HfZr3S8 (P2/m)
functional: GLLB-SC
calculated band gap: 1.97 eV

FeF2 (C2/m)
functional: HSE06
remark: not the ground state; doubtful
calculated band gap: 2.72 eV

LuBiO$_{3}$ (R3c, No. 161)
functional: r²SCAN+D4
calculated band gap: 3.47 eV

PdAgZnIn (F$\bar{4}$3m, No. 216), (110)-oriented surface, 9.0 Å slab
functional: PBEsol
calculated band gap: 0.00 eV

Ge5Si (P21/m), (010) surface, 6.0 Å film, hydrogen-capped
functional: HSE06
calculated band gap: 2.06 eV

CsTlK$_{2}$S$_{2}$ (Pmn2$_{1}$, No. 31)
functional: HSE06
calculated band gap: 2.48 eV

LaBiO2Se (P21/m)
functional: PBEsol
calculated band gap: 2.24 eV

LaIrZn, (11-20) film, about 11 Å thick, with Ru for the outermost Ir
functional: HSE06
calculated band gap: 0.00 eV

In$_{5}$N$_{4}$P (R3m, No. 160), (11$\bar{2}$0)-oriented surface, 7.2 Å slab
functional: r²SCAN
calculated band gap: 0.58 eV

Mg$_{2}$Ge (dimagnesium germanide) (P$\bar{6}$2m, No. 189)
functional: HSE06
calculated band gap: 0.00 eV
experimental value: Mg2Ge (antifluorite, Fm-3m): band gap 0.54 eV (298 K)

ordered Cs$_{0.5}$K$_{0.5}$C (Pnma, No. 62), (010)-oriented surface, 11.7 Å slab
functional: HISS
calculated band gap: 3.87 eV

NaRaIrH$_{6}$ (F$\bar{4}$3m, No. 216), (110)-oriented surface, 11.2 Å slab
functional: HSE06
calculated band gap: 4.19 eV

W$_{2}$O$_{3}$I$_{4}$ (C2/m, No. 12), ultrathin sheet, N = 2 layers
functional: HSEsol
calculated band gap: 0.00 eV

LaZr$_{2}$Ir$_{2}$ (I4/mmm, No. 139)
functional: PBEsol
calculated band gap: 0.00 eV

ErH3O3 (P63/m)
functional: HISS
remark: not the ground state
calculated band gap: 6.58 eV

Hf$_{2}$TaRh$_{3}$Zn$_{6}$ (Cmm2, No. 35)
functional: PBEsol
calculated band gap: 0.00 eV